DFT results

formula  symmetry  case  functional  remark  result
GaAlSb2  P-4m2  Fe on Ga's site, an ordered alloy, in the growth that favours it most, with chemical potentials relative to the elements of -0.1 eV for Fe and -0.41 eV for Ga  r2SCAN+rVV10 with HSE06 band edges  not checked against measurements  formation energy in the 0 charge state with the Fermi level at the valence band maximum 1.43 eV; formation energy in the -1 charge state with the Fermi level at the valence band maximum 1.95 eV; formation energy in the -2 charge state with the Fermi level at the valence band maximum 3.25 eV; defect formation energy at mid-gap 1.40 eV
tungsten-doped, titanium-deficient rutile TiO₂ (2 W_Ti and 1 Ti vacancy per 16-formula-unit supercell)  -  lowest-energy configuration found, zero stress, Fmm2, ideal rutile axes a ≤ b, single domain at 0 K, clamped strain  DFT-PBEsol  the same calculation in r2SCAN+rVV10 missed its lab check; functionals disagree on whether it's polar; seems to include a switch that may be irreversible; the cell is polar, so this may be a frozen ferroelectric's response; undoped rutile TiO2 comes out much too soft  dielectric constant along c between fields of ±1 MV/cm 268; field-induced polarisation along c at 1 MV/cm, stiffer sense 15.42 μC/cm2; energy storage density at 1 MV/cm in the stiffer direction along the c axis 5.98 J/cm³; field-induced polarisation along c at 1 MV/cm, softer sense 31.83 μC/cm2; U_stored (E = 1 MV/cm, E ∥ c, softer polarity) 6.08 J/cm³
gaseous La2(C4H14NSi2)6 in the saturated vapor over solid La2(C4H14NSi2)6 (C4H14NSi2 has SMILES C[SiH](C)[N-][SiH](C)C)  -  molecular crystal in the P1̄ structure, primitive cell of 2 formula units  r2SCAN-D4//rev-vdW-DF2  the same calculation in rev-vdW-DF2 missed its lab check on differences between like compounds; melting and decomposition are ignored; this method overstates metal-organics' vapor pressures, on average over tenfold  equilibrium mole fraction at the temperature corresponding to a vapor pressure of 1 mmHg 6.7e-05
bare Mo(110)  -  band of the bend of SiH bonded to three Mo (the lower in wavenumber of 2 such; one mode per cell) at the reacting site after the step SiH4 → SiH3* + H*, 1.1 nm² cell  DFT-PBEsol  such values missed their lab check in r2SCAN+rVV10; the product may have lower forms  harmonic wavenumber 486 cm⁻¹